DFT results

At the HSE06 level, a Ru_C center in cubic diamond (C) (charge -1, spin 1/2, about C3v symmetry, nucleus: C with 3 C at 1.49 to 1.51 Å and 1 Ru at 1.83 Å, 1.83 Å from the atom with the most spin, mean of 3 alike) shows a principal ¹³C hyperfine coupling constant of smallest magnitude of 1.34 MHz, a ¹³C hyperfine tensor eigenvalue with the second-largest absolute value of -4.38 MHz, an A(¹³C) principal value (largest in magnitude) of -5.46 MHz and a core-polarization correction to the ¹³C Fermi-contact hyperfine coupling of -1.28 MHz.